Q: What does HISS give for Ba₂SrMnReO₈ (space group R3m)?
A: The V/N is 15.8 Å3/atom.

Task: estimate the r²SCAN+D3(BJ) result for LiBSe2 (space group I-42d) (at 3 GPa).
Answer: calculated VBM–CBM gap 2.14 eV

Q: What does PBEsol give for MoAu6Al (space group P4/mmm) (remark: not the ground state; without LO-TO splitting)?
A: The highest-frequency Γ mode without LO–TO splitting is 189 cm⁻¹.

Task: estimate the PBEsol+D3 result for the barium strontium bismuth fluoride BaSrBiF (space group P4/nmm) (at the lattice parameters of BaCaBiF).
Answer: lowest zone-center optical phonon frequency (negative if imaginary) 50.33 cm⁻¹